DFT results

cesium lithium tantalum oxide CsLiTa₂O₆ in Fm3̄m, under an applied pressure of 2.5 GPa | DFT (PBEsol) | a-axis length: 8.011 Å | density ρ: 7.722 g/cm³ | mean nearest-neighbour (NN) spacing: 2.169 Å | average distance from the Cs site to its 12 nearest neighbors: 2.832 Å
intermetallic MoTaW₂ in P4/mmm, at the lattice parameters of TiTaW₂ | PW91 | density of electronic states g(E) within roughly 0.2 eV on either side of the Fermi level: 0.390 states/eV per atom | average Fermi velocity: 7.631 10⁵ m/s